Computed values

1. CaMgS2 in P4/mmm: PET-MAD-S 1.6 (machine-learned potential) energy of mixing from CaS and MgS in the Fm-3m structure 76.54 meV/atom